Computed values

1. gas-phase ion-pair formation e⁻ + c-C4F6 → C4F5⁺ (SMILES F[C]1C(F)=C(F)C1(F)F) + F⁻ + e⁻, parent molecule: hexafluorocyclobutene: r²SCAN-D4//ωB97X-D3(BJ) (remark: not checked against measurements) thermochemical threshold Eth(0 K) 9.60 eV
2. gas-phase dissociation FeCpMe(CO) → FeMe(CO) + Cp: B2GP-PLYP-D3(BJ)//ωB97X-D3(BJ) (remark: not checked against measurements; spin-contaminated) bond dissociation energy (BDE) at 0 K 2.95 eV
3. GaAs (gallium monoarsenide), As vacancy defect (Vac_As), spin-1/2 defect with charge +2 in a roughly C_3v configuration: HSE (remark: this charge is never the stable one) integrated spin density summed over all As sites 0.20 electrons, integrated spin density summed over all Ga sites 0.80 electrons
4. Be-Sn co-doped wurtzite GaN with 16.7% Be and 16.7% Sn on the cation sites, stress-free, Ga32Be8Sn8N48 SQS supercell, one configuration, monodomain: LDA (remark: not checked against measurements) piezoelectric stress coefficient e33 0.94 C/m², piezoelectric stress coefficient e31 -0.49 C/m², piezoelectric stress coefficient e15 -0.31 C/m², clamped-film piezoelectric coefficient e31,f -0.74 C/m²
5. TaSi2 (tantalum disilicide) [P6222, no. 180], vacancy-assisted Pt migration, substitutional on the Ta site, paired with V_Ta: optB86b-vdW on r²SCAN geometries (remark: not checked against measurements) solute–vacancy binding enthalpy at 0 K (positive when the pair is bound) 0.31 eV
6. InGaZnO4 (indium gallium zinc oxide) [P2/m, no. 10], Pt at the Ga position (Pt_Ga), Ga and Zn ordered in rows, charge +2, spin 1/2, about C1 symmetry, nucleus: Pt with 5 O at 1.85 to 2.03 Å, part of the defect and with the most spin: DD-PBE0 on HSE06 geometries (remark: transition-metal guests' couplings missed their lab check; the orbital term is left out, and may be large) anisotropic ¹⁹⁵Pt hyperfine coupling constant b (A∥ = a + 2b) -256 MHz
7. a-Si3N4 with an areal density of 4.3 per nm² for NH2 and 4.3 per nm² for NH, reaction N-H* + Mo(NMe2)4 → N-Mo(NMe2)3* + HNMe2 (Mo(NMe2)4 = tetrakis(dimethylamido)molybdenum) at a full inhibitor layer of acetic acid (bound by AcOH + NH2* → C2H3O2* + NH3; 4.3 per nm²), 1.16 nm² surface unit cell, gas-phase pressure of 10 Pa: transition-state theory on optB88-vdW//r²SCAN+rVV10 (remark: not checked against measurements; its edge-sharing tetrahedra may be unusually reactive; its electronic state is in doubt; one patch of a glass that a learned potential made; the slab has a lower form; with estimated vibrations) log10(k_rev/s⁻¹) at 250 °C 9.3
8. 4H-carborundum [P63mc, no. 186], Cu at the Si position (Cu_Si), 4H polytype, charge -2, spin 1/2, on the hexagonal site of Si, about Cs symmetry, nucleus: Si with 4 C at 1.82 to 1.90 Å, 3.08 Å from the atom with the most spin, mean of 4 alike: HSE (remark: the isotropic part lacks core polarization) ²⁹Si A-tensor principal component of least magnitude 10.4 MHz, middle principal silicon-29 HFC value by magnitude 11.3 MHz, largest-magnitude principal value of the ²⁹Si hyperfine tensor 11.8 MHz
9. aqueous cleavage of the Si-N bond of Si(NH2)2F-NHSiH3 (a cluster model of silicon nitride) by water (helped by NH4⁺), plus 3 explicit H2O, etchant conc. 1 M, proceeding associatively: LC-ωPBE-D3(BJ)/SMD//B3LYP-D4 (remark: this method missed its lab check) Gibbs free energy of the reactant complex relative to the separated reactants at 25 °C 27.2 kJ/mol, activation free energy from the separated reactants to the first transition state (Si–O bond formation) at 25 °C 47.8 kJ/mol, Gibbs free energy of the first intermediate (adduct) relative to the separated reactants at 25 °C 34.3 kJ/mol, Gibbs free energy change from the isolated reactants to the second transition state (hydrogen transfer) at 25 °C 39.7 kJ/mol, free energy of intermediate 2 (an adduct) with respect to the isolated reactants at 25 °C 31.0 kJ/mol, Gibbs energy ΔG of transition state 3 (involving 2 hydrogen transfers) at 25 °C referenced to the reactants at infinite separation 32.7 kJ/mol
10. Ga2O3 with an amorphous structure, O atom (bonded to 3 Ga; to 4 Ga without the defect; 2.63 Å from the defect) at an O vacancy (charge +2; the missing O was bonded to 3 Ga; nearest metals Ga at 2.1 Å, Ga at 2.4 Å, Ga at 3.0 Å, Ga at 3.2 Å and Ga at 3.5 Å): LAK on r²SCAN geometries (remark: such values missed their lab check; a learned potential made the glass; the structure isn't a minimum in HSE06; includes a lasting rearrangement of the glass) C_Q (e²qQ/h) of ¹⁷O 5.98 MHz
11. the reaction cyclo[C(CHCH3)CHCHCHCHCH]* → cyclo[C(CHCH2)CHCHCHCHCH]* + H* on Ru(0001) precovered with 2.0 CN per nm², 1.02 nm² cell: RPBE//rev-vdW-DF2 ETS − EIS, with the adsorbed reactant as initial state 0.84 eV, ETS − E(separately adsorbed products) 0.93 eV, ETS(covered) − ETS(clean), both relative to the gas phase -0.02 eV
12. CH3NH* dissociation into CH3N* and H* on the Si-terminated C49-TiSi2(021) surface (a < c < b): RPBE//rev-vdW-DF2 ETS − EIS, with the adsorbed reactant as initial state 1.24 eV
13. A-type lanthanum sesquioxide, N at an interstitial site (N_i): HSE (remark: a lower state may be missing; r2SCAN misplaces the host's 4f levels; the host's gap may be too narrow; this method missed its lab check) (0/−1) acceptor level above the valence band 2.52 eV, (0/−1) acceptor level below the conduction band 2.75 eV
14. anatase TiO2 co-doped with 2 Sc on Ti and 2 F on O sites per 8 formula units, space group C2/m, lowest-energy configuration sampled, fully relaxed at zero pressure: r²SCAN+rVV10 (remark: not checked against measurements) fraction of O character at the top of the valence band 0.96, Ti contribution to the conduction band minimum 0.97
15. gaseous Ag(OH)⁻, doublet, anion of: hydroxosilver: ωB97X-D3(BJ) interatomic distance d(Ag-O) 2.142 Å
16. magnesium-doped tetragonal ZrO2 (space group P42/nmc) with Mg on 9.38% of its cation sites and compensating vacancies on 4.69% of its O sites, 0 GPa, Zr29Mg3O61 quasirandom supercell, single configuration: GGA-PBEsol (remark: not checked against measurements) computed energy gap (counting any defect levels) 3.95 eV
17. HfZrO4 [Pc], Ga on Hf's site next to a vacancy of O, polar orthorhombic phase, Hf and Zr in alternate (001) planes, charge +1, on the O site with 2 Hf at 2.04 to 2.14 Å and 1 Zr at 2.17 Å: r²SCAN Bader partial charge q on one oxygen atom lying 3.7 Å from the defect center -1.32 e, avg. Bader charge (2 O sites, 4.0 Å from defect center) -1.32 e, Bader partial charge q on one oxygen atom lying 5.0 Å from the defect center -1.31 e
18. the gas-phase dissociative ionization e⁻ + tBuOH → (CH3)2COH⁺ + CH3 + 2 e⁻, parent molecule: tert-butanol: CCSD(T)//ωB97X-D3(BJ) thermochemical threshold Eth(0 K) 9.83 eV
19. Ge (germanium), substitutional Li dopant (Li_Ge), defect charge -1, spin moment 2 μB, phonon-electron scattering not included: r²SCAN + T-matrix and Boltzmann transport (remark: this method missed its lab check on dopants that give free carriers; leaves out scattering by the defect's spin or reorientation; rough, as it's largely extrapolated to long waves; rough, as its electronic state depends on the k-points; rough, as an atom is too loosely held to be harmonic) kL (300 K, defect conc. 1e21 cm⁻³) 7.92 W/m-K
20. Si–C bond cleavage in the SiC or SiCO cluster model Si(CH2SiH3)2F-CH2SiH3 by OH⁻ in aqueous solution, plus 3 explicit H2O, etchant conc. 1 M, proceeding associatively: ωB97M-V/SMD//B3LYP-D4 (remark: this method missed its lab check) relative electronic energy of the pre-reactive complex (separated reactants set to zero) -29.9 kJ/mol, relative electronic energy of TS1 (Si–O bond forming, separated reactants = 0) -20.2 kJ/mol, Eel(adduct intermediate) − Eel(separated reactants) -58.7 kJ/mol, ΔE(TS2, Si–C cleavage + H transfer) vs. separated reactants 35.9 kJ/mol, electronic energy of the product complex relative to the isolated reactants -156.3 kJ/mol
21. oxygen vacancy (V_O) in amorphous indium gallium zinc oxide with In:Ga:Zn = 1:3:2, O-In1Ga2 sites, averaged: r²SCAN (remark: a learned potential made the glass; not checked against measurements) relative site energy versus the average O site (q = +2) 0.12 eV
22. bare W(110), reaction Mo(cht)(CO)3 → C10H7MoO3* + H* (by C-H scission; Mo(cht)(CO)3 = tricarbonyl(cycloheptatriene)molybdenum), 1.13 nm² cell: rev-vdW-DF2//r²SCAN+rVV10 (remark: not checked against measurements) energy of the adsorbed products relative to the separated reactants, with surface annealing -6.30 eV
23. F adatom on clean α-Al2O3(1-102), at an adsorbate coverage of 0.82 per square nanometre: RPBE-D3//r²SCAN+rVV10 (remark: not checked against measurements; the gap nearly closes, so it's sensitive to the cell and method) adsorbate binding energy Eb (more negative = stronger binding) -2.99 eV, ΔE_ads relative to ½ F2(g) -2.01 eV
24. gaseous acnac, name: the neutral radical of the 4-methylamino-3-penten-2-onato ligand: ωB97X-D3(BJ) net Hirshfeld charge on the O atom -0.25 e, min. Hirshfeld spin on one CH3 group -0.02, highest Hirshfeld spin population among the CH3 groups 0.06, Hirshfeld spin density on N 0.34, lowest Hirshfeld spin population on one C atom that bears no H -0.06, highest Hirshfeld spin population on one C atom that bears no H 0.02
25. gas-phase reaction WF5(OiPr) → WF5 + OiPr: r²SCAN-D4//PBE0-D3(BJ) (remark: not checked against measurements) ΔH_diss(298 K) of the bond 405.8 kJ/mol
26. the gas-phase reaction GaH2I → GaH + HI: transition-state theory on PBE0-D3(BJ) (remark: not checked against measurements; the saddle lies below the separated products) log10 k∞ (s⁻¹) at 200 °C -6.6, log10 k∞ (s⁻¹) at 300 °C -3.0, log10 k∞ (s⁻¹) at 400 °C -0.5
27. amorphous In2O3, O atom (bonded to 4 In at 2.18 to 2.37 Å), defect-free, quenched sample 4: r²SCAN with semicore states (remark: such values missed their lab check; a learned potential made the glass) C_Q (e²qQ/h) of ¹⁷O 3.42 MHz
28. OH-terminated amorphous SiO2 (4.1 OH nm⁻²), O atom (in C4H11O3Si; bonded to C and Si; accepting an H bond from O) of the adsorbed product of the step O-Si(OEt)3* + H2O → O-Si(OH)(OEt)2* + EtOH (earlier: Si(OEt)4 binds at O-H and loses OEt as EtOH), surface concentration Γ = 0.69 nm⁻²: r²SCAN ΔSCF on r²SCAN+rVV10 geometries (remark: its lab check passed, but had no case like this; one small patch, and a learned potential made the glass; the surface is metastable, as it has a lower form; the product may have lower forms) O 1s core ionization energy (relative to the vacuum level of the surface with no adsorbate, calibrated using one experimental peak) 538.09 eV, ΔBE(O 1s) vs. the substrate peak -0.12 eV, initial-state component of the O 1s binding energy shift with respect to the substrate line -0.18 eV, O 1s final-state shift vs. the substrate line 0.06 eV
29. free-standing (001) slab of polar orthorhombic (Pca21) ZrO2 with 7 cation layers, polar c axis, bare surfaces, positive and negative faces defined by the polarization before relaxation: r²SCAN+rVV10 (remark: not checked against measurements; the film left that phase as it relaxed, and what it became depends on the search) ⟨q_Bader⟩ of cations in cation layer 7 (numbered from the surface that P points to) 2.60 e
30. Al3Y [P63/mmc, no. 194], Y excess of 0.2 at.%: PBEsol + dilute-defect thermodynamics (remark: the same calculation in r2SCAN missed its lab check on diffusion in compounds) total effective activation energy (vacancy formation plus migration) for diffusion perpendicular to the c axis by Al vacancies at 300 °C 2.82 eV, Ea = E_f + Em for diffusion in the ab plane mediated by Al antisite-vacancy pairs at 300 °C, effective value 10.80 eV, Ea = E_f + Em for diffusion in the ab plane mediated by Y antisite-vacancy pairs at 300 °C, effective value 2.33 eV, in-plane (basal) effective diffusion activation energy for interstitial Al at 300 °C, sum of formation and migration energies 3.92 eV
31. IrAl [Pm-3m, no. 221]: r²SCAN (remark: not checked against measurements) bulk ballistic conductance per unit area along [111] at 300 K 0.308 ×10¹⁵ S/m²
32. neutral complex [Cu(C5H7O2)(OH)(H2O)2] in water, square pyramidal, doublet, ligand bound by 2 carbonyl O; ligand, in any protonation state: acetylacetonate: ωB97M-V/SMD//B3LYP-D4 with no outer waters IAO-derived charge on the copper atom 1.40 e, intrinsic atomic orbital charge on the acetylacetonate ligand -0.71 e, average H2O ligand charge (IAO) 0.05 e, IAO charge on the hydroxide ligand -0.80 e, maximum hydrogen IAO charge 0.433 e, Cu spin population 0.73